Crystal	Space group	Theory	Magnetic moment [μB per atom]
ScNiRhIn	F-43m	r2SCAN meta-GGA	0.14
rhombohedral Y₆PtO₁₂	R3̄, rhombohedral	r2SCAN meta-GGA	0.11
monoclinic NaV₂Cl₆	C2/m, monoclinic	r2SCAN+U	0.56
cubic HfCo₄Pd	F4̄3m, cubic	r2SCAN meta-GGA	1.05